Simulation summary

According to r2SCAN+rVV10, BiSbW (space group #139) (-0.8% uniaxial strain along [001]) has a unit-cell edge length a of 3.245 Å, a c-axis lattice parameter of 29.09 Å, a calculated density of 11.16 g/cm^3, a ⟨dNN⟩ of 2.876 Å, a shortest bond length from Sb to its first coordination sphere of 2.937 Å and a first-shell Sb bond distance (max.) of 3.245 Å.

At the r²SCAN level, PS2Sc4Se (space group #10) (-2% biaxial strain in the (100) plane) shows a computed band gap Eg of 0.00 eV.

According to HSE06, Co8P8Te5Se3 (space group P1) (-1% biaxial strain in the (001) plane) has a unit-cell edge length a of 5.660 Å, a b of 5.764 Å, a c-axis lattice parameter of 11.51 Å, a calculated density of 7.053 g/cm^3, a ⟨dNN⟩ of 2.281 Å and a shortest bond length from Se to its first coordination sphere of 2.335 Å.

According to PBEsol, Al2Mn5 (space group #166) (remark: doubtful) has a net magnetization of 0.04 Bohr magnetons per atom.

At the LDA level, Co6PdRu (space group #25) (remark: doubtful: it includes the strain energy of another functional's geometry) shows an E_form of 0.16 eV atom⁻¹.

According to PBEsol+D3, BrErSe (space group #59) (remark: not the ground state) has a net magnetization of 1.00 Bohr magnetons per atom.

According to PET-OMat-S (machine-learned potential), Pb5Se4Te (space group #71) has an incompressibility of 43 GPa.

According to PBEsol+DMFT, Co2La2NiPt (space group #44) has a maximum PM-phase persistent d-shell moment of 0.595 μB, a maximum instantaneous local moment of a d shell of 1.550 μB and a quasiparticle mass renormalization of 1.974.

At the PBEsol level, γ-MnS (space group P63mc) (at 4.5 GPa) (remark: not the ground state) shows a net magnetization of 2.28 Bohr magnetons per atom.

According to PBEsol+DMFT, Ag2CoSc3 (space group #123) (+2.25% biaxial strain in the (001) plane) has a maximum PM-phase persistent d-shell moment of 0.368 μB, a maximum instantaneous local moment of a d shell of 1.463 μB and a quasiparticle mass renormalization of 1.203.

According to HSE12s, CrMo2N4Ru (space group #164) (P-3m1 order with 9% unlike pairs) has a computed band gap Eg of 0.00 eV.

According to SCAN+rVV10, AuSnZr (space group #187) has an electronic density of states near the Fermi level (within about 0.2 eV) of 0.520 states/eV per atom.

According to PBEsol, GeInMn (space group #107) has a volume of 16.4 Å3/atom.

At the PET-MAD-S 1.6 (machine-learned potential) level, Ag2Ga2La (space group #139) shows a volume of 20.7 Å3/atom.

According to SCAN+rVV10, BaP2Ti (space group #63) has a volume of 24.1 Å3/atom.

According to LDA, Ti2W2Co2NiPt (space group Cmmm) (+1% biaxial strain in the (001) plane) has an electronic density of states near the Fermi level (within about 0.2 eV) of 0.960 states/eV per atom.